Computed values

HgSc2Zr (P4/mmm) by optB88-vdW -> density of states within about 0.2 eV of the Fermi level 1.037 states/eV per atom, mean Fermi velocity 2.511 10⁵ m/s
In3Ga3N5As (P3m1) by PBEsol -> volume 15.1 Å³ per atom
CaPd2GeSi (P4/nmm) by HISS -> density of states within about 0.2 eV of the Fermi level 0.348 states/eV per atom
ordered Pd4Te0.5Se0.5 (C2), ε_biax = +2% in the (001) plane, all other strains zero by HSE03 -> density of states within about 0.2 eV of the Fermi level 0.505 states/eV per atom